First-principles data

Task: estimate the r2SCAN+rVV10 result for Br9Cd2Cs3Hg in P-3m1.
Answer: electric field gradient Vzz at Cd 0.082 ×10²¹ V/m² and ηQ(Cd) 0.00

Q: What does r2SCAN give for CaO6SbSr2 in P21/c?
A: The electric field gradient Vzz at Sr is -3.90 ×10²¹ V/m², the ηQ(Sr) is 0.06, the Sr quadrupolar coupling magnitude is 28.7 MHz, the maximum strontium nuclear quadrupole resonance (NQR) frequency is 4.79 MHz, the electric field gradient Vzz at Ca is -1.01 ×10²¹ V/m² and the ηQ(Ca) is 0.72.

Task: estimate the r2SCAN result for GeInO6Ta in P-31c.
Answer: electric field gradient Vzz at In -0.23 ×10²¹ V/m², ηQ(In) 0.00, In quadrupolar coupling magnitude 4.29 MHz, maximum indium nuclear quadrupole resonance (NQR) frequency 0.715 MHz, electric field gradient Vzz at Ge 0.44 ×10²¹ V/m² and ηQ(Ge) 0.00

Task: estimate the r2SCAN+rVV10 result for AgSnTe3 in C2/m.
Answer: electric field gradient Vzz at Ag 2.30 ×10²¹ V/m², ηQ(Ag) 0.94, electric field gradient Vzz at Sn -11.9 ×10²¹ V/m² and ηQ(Sn) 0.15

Q: What does r2SCAN+rVV10 give for C9H11CdClN6O in P-1?
A: The electric field gradient Vzz at Cl is 9.55 ×10²¹ V/m², the ηQ(Cl) is 0.05, the Cl quadrupolar coupling magnitude is 18.9 MHz and the maximum chlorine nuclear quadrupole resonance (NQR) frequency is 9.44 MHz.

Task: estimate the r2SCAN+rVV10 result for LiPaRbTe4 in P21/m.
Answer: electric field gradient Vzz at Rb 1.73 ×10²¹ V/m², ηQ(Rb) 0.58, Rb quadrupolar coupling magnitude 5.59 MHz, maximum rubidium nuclear quadrupole resonance (NQR) frequency 2.95 MHz, electric field gradient Vzz at Li -0.09 ×10²¹ V/m² and ηQ(Li) 0.95

Q: What does r2SCAN+rVV10 give for Br6LaTl3 in P21/c?
A: The electric field gradient Vzz at La is -1.53 ×10²¹ V/m², the ηQ(La) is 0.68, the La quadrupolar coupling magnitude is 7.60 MHz and the maximum lanthanum nuclear quadrupole resonance (NQR) frequency is 1.55 MHz.

Task: estimate the r2SCAN result for N3Sr3W in Cmcm.
Answer: electric field gradient Vzz at W 62.6 ×10²¹ V/m² and ηQ(W) 0.46

Q: What does r2SCAN+rVV10 give for CaFrP in P4/nmm?
A: The electric field gradient Vzz at P is 1.33 ×10²¹ V/m² and the ηQ(P) is 0.00.

Task: estimate the r2SCAN result for LaRh4Y in F-43m.
Answer: electric field gradient Vzz at La 0.00 ×10²¹ V/m², electric field gradient Vzz at Y 0.00 ×10²¹ V/m², electric field gradient Vzz at Rh -6.87 ×10²¹ V/m² and ηQ(Rh) 0.00

Q: What does r2SCAN give for Ge3Mg2Ni2 in C2/m?
A: The electric field gradient Vzz at Mg is -0.92 ×10²¹ V/m², the ηQ(Mg) is 0.42, the Mg quadrupolar coupling magnitude is 4.45 MHz, the maximum magnesium nuclear quadrupole resonance (NQR) frequency is 1.29 MHz, the electric field gradient Vzz at Ni is -1.86 ×10²¹ V/m² and the ηQ(Ni) is 0.88.

Task: estimate the r2SCAN+rVV10 result for ordered ZrI1.5Br1.5 in P-62m.
Answer: electric field gradient Vzz at Zr -12.0 ×10²¹ V/m², ηQ(Zr) 0.00, Zr quadrupolar coupling magnitude 51.2 MHz, maximum zirconium nuclear quadrupole resonance (NQR) frequency 15.4 MHz, electric field gradient Vzz at I -17.7 ×10²¹ V/m² and ηQ(I) 0.69

Q: What does r2SCAN give for Al2V5W in Pbam?
A: The electric field gradient Vzz at W is 11.5 ×10²¹ V/m², the ηQ(W) is 0.40, the electric field gradient Vzz at Al is 0.44 ×10²¹ V/m², the ηQ(Al) is 0.74, the Al quadrupolar coupling magnitude is 1.58 MHz and the maximum aluminum nuclear quadrupole resonance (NQR) frequency is 0.436 MHz.

Q: What does r2SCAN give for Ba2In7Mg in P-4m2?
A: The electric field gradient Vzz at Ba is 3.54 ×10²¹ V/m², the ηQ(Ba) is 0.79, the Ba quadrupolar coupling magnitude is 20.2 MHz, the maximum barium nuclear quadrupole resonance (NQR) frequency is 11.1 MHz, the electric field gradient Vzz at Mg is -1.24 ×10²¹ V/m² and the ηQ(Mg) is 0.00.

Q: What does r2SCAN give for BaO7P2Pd in Pnma?
A: The electric field gradient Vzz at Ba is -9.25 ×10²¹ V/m², the ηQ(Ba) is 0.18, the Ba quadrupolar coupling magnitude is 52.8 MHz and the maximum barium nuclear quadrupole resonance (NQR) frequency is 26.5 MHz.

Task: estimate the r2SCAN+rVV10 result for Br6Cs2SnTl2 in C2/m.
Answer: electric field gradient Vzz at Sn -0.64 ×10²¹ V/m² and ηQ(Sn) 0.02